Computed values

At the PBEsol level, the (10-10) facet of Ba2MgF6 [No. 164] (thickness t = 5.0 Å) shows a theoretical Eg of 4.8 eV.

According to BLYP+SOC, the (001) facet of manganese disilicide (MnSi2) [No. 139] (thickness t = 7.3 Å) has a net magnetization of 0.0 μB per atom.

At the r2SCAN+D3(BJ)-ATM level, ordered ZnS0.75Te0.25 [No. 38] shows a theoretical widest gap in the density of states around EF of 1.209 eV and a theoretical energy separation between the highest filled and lowest empty states of 1.209 eV.

At the LDA level, the neutral potassium vacancy (VK) in orthorhombic KCNS (relative to the pure elements, supercell of 32 atoms) (remark: doubtful: it includes the strain energy of another functional's geometry) shows a ΔEf of 4.2 eV.

At the PBEsol level, K3Na3Pt3SbTe5 [No. 8] (intermediate defect pair) (remark: doubtful: the moment doesn't fit the electron count, so bands are partly filled on this k-mesh) shows a total magnetic moment per cell of 1.766 μB and a largest on-site spin moment of 0.190 μB.

According to HISS, a neutral Sr-on-Ga antisite in Sr3GaO [Pm-3m] (40-atom cell) has an average DOS within approximately ±0.4 eV of the Fermi level of 0.469 states/eV per atom.

At the HSE06 level, the (110) facet of Zr5Fe4Co [No. 123] (thickness t = 8.8 Å) shows a net magnetization of 0.7 μB per atom.

According to SCAN, MnRu2As [No. 225] has an average DOS within approximately ±0.4 eV of the Fermi level of 0.505 states/eV per atom, an electron spin polarization in an energy window around EF of 89.08 % and a largest on-site spin moment of 3.480 μB.

At the r2SCAN+rVV10 level, the (101) facet of Hf3Zn2In [No. 123] (thickness t = 11.7 Å) shows an average DOS within approximately ±0.2 eV of the Fermi level of 0.998 states/eV per atom.

At the BEEF-vdW level, a (110) film of HfIrSn (about 9 Å thick, with Co for the outermost Ir) shows a work function Φ of 4.0 eV.

At the HSE06 level, SrScSb [No. 129] shows an average DOS within approximately ±0.4 eV of the Fermi level of 0.533 states/eV per atom.

According to r2SCAN, cobalt at the manganese position (CoMn) in L12 MnPt3 (1 of 8 replaced) has an electron spin polarization in an energy window around EF of 6.27 %, a total magnetic moment per cell of 33.61 μB and a largest on-site spin moment of 3.998 μB.